Calculated properties

Calculations on Zn15Hf16RuO48 in P1 with HSE06 yield a formation energy from the elements of -2.69 eV/atom.
Calculations on LiInHfZrS6 in C2/c with r2SCAN+rVV10 yield a formation energy from the elements of -1.51 eV/atom.
With HSE06+D3, we obtain for Rb2SeS4 in C2 a formation energy from the elements of -0.65 eV/atom.
With HSEsol, we obtain for Pm31ZnN31S in Cm a formation energy from the elements of -1.57 eV/atom.